| crystal | symmetry | system | functional | work function Φ [eV] |
|---|---|---|---|---|
| TaMo2N3 | P-31m | (10-10) surface, 12.9 Å film | HSE06 | 3.71 |